- isolated system of one neutral palladium atom and one neutral silver atom, lowest-energy state found, with respect to the isolated atoms: scalar-relativistic r²SCAN (remark: not checked against measurements) interaction potential at an internuclear distance of 0.35 Å 8489.2 eV, interaction potential at an internuclear distance of 0.4 Å 5823.7 eV, interaction potential at an internuclear distance of 0.45 Å 4173.1 eV, interaction potential at an internuclear distance of 0.5 Å 3090.3 eV, interaction potential at an internuclear distance of 0.6 Å 1763.3 eV, interaction potential at an internuclear distance of 0.7 Å 1007.7 eV
- α-cristobalite SiO2(101) with 4.9 single silanols per nm², reaction O-H* + SiMe3(NEt2) → O-SiMe3* + HNEt2 (first ligand exchange), 1.63 nm² cell: r²SCAN+rVV10 (remark: this method missed its lab check on barriers; the saddle covers only part of the step) ΔE‡ (from the adsorbed state) 0.60 eV, ETS − E(separated reactants) -0.42 eV, reverse barrier from the adsorbed products 1.03 eV, overall barrier height, largest energy difference between any state and a later, higher one, counting desorption 0.60 eV
- amorphous indium gallium zinc oxide with an atomic ratio of In:Ga:Zn = 1:3:2, Ga atom (with a share of the trapped electrons; neighbours O at 1.85, 1.87 and 1.90 Å; nearest metal In at 2.57 Å; 3.33 Å from the defect) at interstitial H (charge -1; as a hydroxyl; nearest metals Ga at 2.4 Å, Ga at 2.5 Å, Zn at 2.6 Å, Zn at 2.7 Å and In at 2.8 Å): DFT (r2SCAN) (remark: such values missed their lab check; a learned potential made the glass; metals trap two of the electrons, and in HSE06 such forms are almost never as stable as charge +1) quadrupole interaction constant C_Q of the ⁷¹Ga nucleus -15.8 MHz, electric-field-gradient (EFG) asymmetry η 0.27
- clean α-Al₂O₃(0001) surface, O atom (bonded to C, and to Al of the surface) of intact adsorbed acetic acid, areal coverage of 0.73 per square nanometer: PBEsol ΔSCF on r²SCAN+rVV10 geometries (remark: at best metastable, as a reacted form is lower; less sure, as electrons probably drifted into a level that the hole pulls down) O 1s core ionization energy (relative to the vacuum level of the surface with no adsorbate, calibrated using one experimental peak) 539.24 eV, XPS chemical shift of O 1s from the substrate component 3.78 eV